DFT results

## K2ReH9 (P-62m)
DFT-r2SCAN results
density: 3.15 g cm⁻³
energy above the lowest-energy combination of other phases: -109 meV per atom
cohesive energy: 2.85 eV atom⁻¹
expt.: density = 3.07 g/cm³ (single crystal, observed density)